Calculated properties

[PBE] FeCo2CSn (P4/mmm): spin polarization around the Fermi energy = -2.13 %, largest local spin magnetic moment μ_spin = 1.417 Bohr magnetons
[r2SCAN] 2H-GaSb: bulk modulus B_0 = 54 GPa [observed: GaSb (zincblende, F-43m): bulk modulus = 57 GPa]